Mg<sub>4</sub>SnGeSi<sub>2</sub>O<sub>12</sub> (space group P1) was studied in LDA (remark: doubtful: it includes the strain energy of another functional's geometry), where its mixing energy relative to Mg<sub>2</sub>GeSiO<sub>6</sub> and Mg<sub>2</sub>SnSiO<sub>6</sub> in the Cc structure equals 24.49 meV per atom.